{"formula": "Mg2AlInP2O10", "sg": "P2_1", "xc": "RPBE", "remark": "doubtful: it includes the strain energy of another functional's geometry", "mixing enthalpy with respect to P21/c MgAlPO5 and P21/c MgInPO5 [meV/atom]": 4.265}